Computed values

Calculations on tetrakis(dimethylamido)hafnium adsorbed on a full inhibitor layer of thiophene (bound by thiophene → C4H4S*; 2.7 per nm²), less one molecule per cell, on bare W(110) (1.48 nm² cell) with transition-state theory on optB88-vdW//r2SCAN+rVV10 (remark: not checked against measurements; with estimated vibrations) yield an Arrhenius desorption activation energy of the intact molecule at 250 °C of 1.06 eV, a log10 of the first-order rate constant for molecular desorption in s⁻¹ at 150 °C of 6.5, a log10 of the first-order rate constant for molecular desorption in s⁻¹ at 250 °C of 8.9 and a log10 of the first-order rate constant for molecular desorption in s⁻¹ at 350 °C of 10.5. With r2SCAN, we obtain for interstitial N at the coincidence interface of Al3Sc(111) with Si-terminated 3C-SiC(111) (one impurity atom per 1.16 nm², near-coincidence match of 4:13 surface cells, in-plane rotation 13.9°, misfit accommodated by straining SiC 4.1% and 4.1%) (remark: not checked against measurements; an idealized interface, with no sites tried inside the SiC) a segregation energy for the energetically preferred site, interstitial solute in bulk Al₃Sc as reference (negative = stable segregation) of -1.86 eV. With rev-vdW-DF2, we obtain for the band of the symmetric Si-Cl stretch of Cl bonded to Si (mixed with the skeletal bend at Si bonded to C, two Cl and O; one mode per cell) at the reacting site after the step O-H* + Si(nPr)Cl3 → O-Si(nPr)Cl2* + HCl on amorphous SiO₂ with 4.1 OH/nm² (simulation cell of 1.5 nm²) (remark: not checked against measurements; one small patch, and a learned potential made the glass; the product may have lower forms; less sure, as it couples to atoms that were held) an infrared intensity I_⊥ (per cell, field perpendicular to the surface plane) of 3.0 km/mol. With HSE06 on r2SCAN geometries, we obtain for an O atom (bonded to 1 Ga and 2 Zn; 3.99 Å from the defect) at an O vacancy (charge 0; the missing O was bonded to 1 In, 2 Ga and 1 Zn; nearest metals Ga at 1.5 Å, Ga at 1.7 Å, Zn at 2.2 Å, In at 2.4 Å and Ga at 3.5 Å) in amorphous-phase InGaZnO₄ (remark: such values missed their lab check; a learned potential made the glass) a ¹⁷O QCC (C_Q) of -4.54 MHz. With HSE06 on r2SCAN geometries, we obtain for an In atom (neighbours O at 2.04, 2.08, 2.09, 2.22 and 2.29 Å; nearest metal Ga at 3.24 Å; 5.14 Å from the defect) at an O vacancy (charge +1; the missing O was bonded to 3 Ga; nearest metals Ga at 2.0 Å, Ga at 2.0 Å, Ga at 2.4 Å, In at 3.4 Å and Ga at 3.7 Å) in a-In-Ga-O (cation ratio In:Ga = 1:1) (remark: not checked against measurements; a learned potential made the glass; it may ionize in a larger cell; this method's Ga and In couplings were 30 to 70% too small in two measured radicals; the isotropic part lacks core polarization; this form is never the stable one in HSE06) an isotropic hyperfine parameter a for In-115 of 293 MHz, a principal ¹¹⁵In hyperfine coupling constant of least magnitude of 289 MHz, a ¹¹⁵In hyperfine coupling tensor principal component (intermediate in magnitude) of 289 MHz and an A_max(¹¹⁵In) (hyperfine principal value of largest magnitude) of 302 MHz. Calculations on Zn₁₁Y₃ in Immm, orthorhombic (relaxed using the r2SCAN functional, a the shortest axis and c the longest) with LAK + Boltzmann transport with a constant relaxation time (remark: the same calculation in r2SCAN missed its lab check on Hall coefficients for a constant mean free path; a component's sign depends on the scattering that is assumed) yield a low-field ordinary Hall constant at 295 K for a field applied along the a direction (positive if hole-like) of 1.62 ×10⁻¹⁰ m³/C, an ordinary Hall effect (OHE) coefficient in a weak b-axis magnetic field at 295 K (negative for electrons) of -0.524 ×10⁻¹⁰ m³/C, an ordinary part of the weak-field Hall coefficient at 295 K for H//c (R_H < 0 if electron-like) of 1.80 ×10⁻¹⁰ m³/C and a 295 K ordinary Hall coeff. (low field, avg. over directions, − for electrons, + for holes) of 0.967 ×10⁻¹⁰ m³/C. With PBEsol on r2SCAN geometries, we obtain for one impact of a neutral 6.8 eV Xe atom on clean Pt(111) (45° off-normal incidence, aimed along a line 0.70 Å from one top-layer Pt atom and 1.57 Å from another, substrate temperature 0 K, at the instant of maximum force on the projectile) (remark: not checked against measurements; one trajectory, not a mean) a potential energy change ΔE_pot from the resting slab and far-off projectile of 2.75 eV. With r2SCAN+rVV10 on rescaled rev-vdW-DF2 geometries, we obtain for As in place of one Si atom 1.5 Å below the Si-terminated IrSi(011) surface (axes b < a < c) (remark: the same calculation in rev-vdW-DF2 missed its lab check on pure metals) a substitution energy E_sub with AsH₃ gas minus 3/2 H₂ as the As reservoir and solid Si as the Si reservoir of 0.29 eV. Calculations on the gas-phase dissociative electron attachment e⁻ + SiF2I → SiFI + F⁻ with CCSD(T)//ωB97X-D3(BJ) (remark: not checked against measurements) yield a 0 K thermochemical limit for the reaction of 1.32 eV. With ωB97M-V//PBE0-D3(BJ), we obtain for the gas-phase reaction SeH(NEtMe) → SeH(NHMe) + C2H4 (remark: not checked against measurements) a one-step activation enthalpy at 298 K of 281.2 kJ mol⁻¹, a ΔG‡ (298 K, 1 bar), one step of 281 kJ mol⁻¹, a ΔG‡ (500 K, 1 bar), one step of 281 kJ mol⁻¹ and a ΔG‡ (700 K, 1 bar), one step of 280 kJ mol⁻¹. With RPBE//rev-vdW-DF2, we obtain for the decomposition of surface-bound SiH₃SiHSiH₃ to surface-bound SiH₃SiH and SiH₃ on silicon-terminated tetragonal MoSi₂(112) (remark: the saddle is mainly another motion than the bond's breaking) an E_TS − E_IS, with the adsorbed reactant as initial state of 0.69 eV. Calculations on oxygen vacancy in amorphous indium–zinc oxide (In:Zn atomic ratio 5:1) (number of atoms: 174, sample index: 3, Fermi level: CBM, reference: ½O₂) with r2SCAN (remark: a learned potential made the glass; not checked against measurements; corrected for the glass's own relaxation) yield a ΔE_f(min) + ΔE_m(long-range) for charge state +2 of 2.10 eV. With r2SCAN on r2SCAN+rVV10 geometries, we obtain for a C atom (bonded to H and 2 C; one of 2 alike) of intact adsorbed Pt(MeCp)Me3 on clean Si(100)-p(2×2) with buckled dimers (adsorption density 0.85 nm⁻²) (remark: partly dissociated, with a bond stretched by over 18%; at best metastable, as a reacted form is lower; less sure, as electrons probably drifted into a level that the hole pulls down) a Bader atomic charge q(C) in the core-hole final state, hole charge counted of -1.24 e and an extra electrons in the adsorbate's Bader volumes with the core hole relative to the ground state (overestimate of charge transfer) of 0.25. With LAK on r2SCAN geometries, we obtain for a Ga atom (bonded to 4 O; 3.53 Å from the defect) at an O vacancy (charge 0; the missing O was bonded to 2 In, 1 Ga and 1 Zn; nearest metals Ga at 1.7 Å, Zn at 1.7 Å, In at 2.5 Å, In at 3.0 Å and Ga at 3.5 Å) in amorphous oxide with a metal composition of In:Ga:Zn = 5:1:3 (remark: such values missed their lab check; a learned potential made the glass) a ⁷¹Ga C_Q of -19.6 MHz. With r2SCAN, we obtain for wurtzite ZnO with Na on 8.33% of the cation sites and In on 8.33% of the cation sites (stress-free, one quasi-random Zn40Na4In4O48 cell) (remark: not checked against measurements) a static k value perpendicular to the c-axis at fixed strain of 9.15 and a static dielectric constant along c at fixed strain of 10.26. Calculations on an ordered monolayer of the phosphonic acid C12H27O3P (R-PO(OH)2 → RPO3* + H2, R = dodecyl) on clean Ta(110) (areal density 3.72 nm⁻², 2-molecule supercell) with rev-vdW-DF2 (remark: not checked against measurements) yield a reaction energy per molecule relative to the uncoated surface and gas-phase molecules (negative = favorable) of -4.93 eV, an areal reaction energy ΔE/A (uncoated surface and gas as reference, ΔE < 0 favorable) of -18.4 eV/nm² and a WF of the uncoated surface of 5.06 eV.